Formula; Case; Functional; Remark; Result
hydrogen-passivated Si₀.₅Ge₀.₅(100)-2×1 surface (one H on each dimer atom); "surface Ge atom (bonded to H and 2 Ge, and to S of the adsorbate; 0.1 Å above the adsorbate-free surface's top heavy atom) beside adsorbed atomic S, adsorbed at an areal density of 0.82/nm²"; PBEsol ΔSCF on r²SCAN+rVV10 geometries; "its lab check passed, but had no case like this; one random arrangement of the alloy; a 3p hole stands in for the 3d one; a bond of the surface opens"; "core-level Ge 3d5/2 binding energy (from the vacuum level of the adsorbate-free surface, calibrated to one measured line) 34.34 eV; core-level Ge 3d5/2 binding-energy shift (relative to the substrate's own line) 0.65 eV"
rock salt Al0.75Sc0.25N with C on 4.17% of the anion sites and O on 4.17% of the anion sites; stress-free, one quasi-random Al36Sc12C2N44O2 cell; HSE06 on r²SCAN+rVV10 geometries; the same calculation in r2SCAN+rVV10 missed its lab check; energy relative to the wurtzite phase 178.9 meV per formula unit